DFT results

| Crystal | Functional | Remark | Valence offset (film less substrate) [eV] | Conduction offset (film less substrate) [eV] |
|---|---|---|---|---|
| RbDyS₂(0001) (R-3m) with a Bi₄O₇(010) (P-1) overlayer | r²SCAN+rVV10 with HSE06 band edges | 4f levels left out | -0.35 | -1.40 |